TiIrCuAl in F-43m was studied in MS-B86bl, where its volume equals 14.0 Å³ per atom.
AlB3N4 in P-4m2 (at 12 GPa) was studied in r2SCAN, where its cell parameter a equals 2.639 angstrom, its length of lattice vector c equals 7.685 angstrom, its mass density equals 3.582 g/cm³, its average nearest-neighbor distance ⟨dNN⟩ equals 1.608 angstrom, its d_min(B–first shell) equals 1.579 angstrom and its longest center-to-vertex distance in the B coordination polyhedron equals 1.588 angstrom.
YHfTiIr2 in F222 was studied in HISS, where its electronic DOS in a window of about ±0.4 eV centered on the Fermi energy equals 0.641 states/eV per atom and its highest Gamma-point phonon wavenumber of the calculated cell equals 293.9 1/cm.
Ir5Au in P4/mmm was studied in PET-OMat-S (machine-learned potential) (remark: without LO-TO splitting), where its maximum zone-center phonon frequency (no LO-TO splitting) equals 190 1/cm.
BaRh2GaAs in I4mm (ε_biax = +1% in the (100) plane) was studied in r2SCAN, where its volume equals 21.6 Å³ per atom.
Sr2Ca2SbBiO in I4mm (uniaxial [001] strain of +2%) was studied in r2SCAN (remark: without LO-TO splitting), where its maximum zone-center phonon frequency (no LO-TO splitting) equals 294 1/cm.
Within rVV10, Au2P2Se3O in Cm is found to have a frequency of the lowest Γ-point optical mode (negative values denote imaginary frequencies) of 46.61 1/cm.
Within PET-OMat-S (machine-learned potential), Ta6Ni3Pt in Amm2 is found to have a transverse elastic wave velocity in the polycrystal of 1.793 km s⁻¹ and a Debye temperature ΘD from the average sound velocity of 240.2 K.
ZnSiN2 (zinc silicon nitride) in R3m (ε_biax = -1.5% in the (10-10) plane) was studied in BLYP+D3(BJ), where its energy difference ΔE with respect to the unstrained lattice equals 5.487 meV/atom and its half-trace of the in-plane stress tensor (compression negative) equals -5.655 GPa.
Within PBEsol+DMFT, Sc2MnAuC in P4/mmm (under an applied pressure of 6 GPa) (remark: not the ground state) is found to have a highest long-lived on-site d-electron moment in the paramagnetic (PM) phase of 2.426 μ_B and a max. instantaneous d moment of 2.891 μ_B.
RhSn2 in I4/mcm was studied in BEEF-vdW, where its E_f equals -0.37 eV per atom.
K2CaTe2 in Ibam was studied in PBEsol, where its E_f equals -1.18 eV per atom.
Sc2SbBi in P6_3/mmc was studied in optB86b-vdW, where its electronic DOS in a window of about ±0.2 eV centered on the Fermi energy equals 0.235 states/eV per atom.
CsGeTeS2 in P1 was studied in r2SCAN, where its calculated lowest direct bandgap equals 1.553 eV.
Within r2SCAN, LaAgZn2 in F-43m is found to have a mass density of 7.436 g/cm³, an average nearest-neighbor distance ⟨dNN⟩ of 3.014 angstrom, a cell parameter a of 6.961 angstrom and a mean distance d_avg of the 8 nearest atoms from the La site of 3.014 angstrom.
Within LDA, In2Al3GaAs4P2 in Cm (under an applied pressure of 3 GPa) is found to have a volume of 22.3 Å³ per atom.
Within PBEsol, ZrTiO2 in P321 is found to have a calculated band gap Eg of 0.00 eV.
ZnIn2TiO6 in R3 (uniaxial [0001] strain of -1.5%) was studied in PBEsol, where its volume equals 11.4 Å³ per atom.
ordered CdCuSi0.5Ge0.5 in P-6m2 was studied in r2SCAN (remark: doubtful: it relaxed to a cell whose proportions differ from the given one's by over 8%), where its B0 equals 75 GPa.
Within SCAN, CaSnS2 in P4/mmm is found to have a volume of 23.8 Å³ per atom.
Within PBEsol, LiLaS2 in I4_1/amd is found to have a Debye temperature ΘD from the average sound velocity of 288.1 K.
ZrZn5 in Cmmm was studied in HSE06, where its B0 equals 90 GPa.
RbAlBr6 in P1 was studied in r2SCAN, where its E_f equals -1.33 eV per atom.
MgTiCu4In2 in P4/mmm was studied in PET-OMat-S (machine-learned potential), where its E_f equals -0.10 eV per atom.
BaCa2P2 in P-3m1 (uniaxial [11-20] strain of -1.5%) was studied in MACE-MPA-0 (machine-learned potential), where its energy difference ΔE with respect to the unstrained lattice equals 1.119 meV/atom and its uniaxial normal stress (compression negative) equals -0.782 GPa.
Within r2SCAN+SOC, CaCuAl in P4/nmm is found to have a volume of 20.7 Å³ per atom.
NaSnI3 in Cmc2_1 was studied in LDA, where its conduction-band effective mass equals 0.46 mₑ.
Within PBEsol, ScAu2Ga4 in R-3m is found to have an electronic DOS in a window of about ±0.2 eV centered on the Fermi energy of 0.294 states/eV per atom, a VRH shear modulus G of 27.80 GPa, a Young's modulus (Voigt–Reuss–Hill average) of 76.48 GPa, a C11 of 153.9 GPa, a C12 of 74.32 GPa and a C13 of 81.86 GPa.
Within r2SCAN, Ge5C in I-4m2 is found to have an electronic DOS in a window of about ±0.2 eV centered on the Fermi energy of 0.065 states/eV per atom.
SrSc2HfO6 in R-3 was studied in TM, where its E_f equals -3.46 eV per atom.
Within r2SCAN, NbIr3 in Pm-3m (+1.5% biaxial strain in the (001) plane) (remark: without LO-TO splitting) is found to have a maximum zone-center phonon frequency (no LO-TO splitting) of 164 1/cm.
ordered CdSn0.5Si0.5Bi2 in I-4 was studied in PBEsol, where its frequency of the lowest Γ-point optical mode (negative values denote imaginary frequencies) equals 11.26 1/cm.